Computed values

* Hf2ZrTiSe8 (C2/m): DFT (LDA) (remark: doubtful: it includes the strain energy of another functional's geometry) mixing energy relative to Hf₃TiSe₈ and Zr₃TiSe₈ in the R3̄m structure -0.016 meV atom⁻¹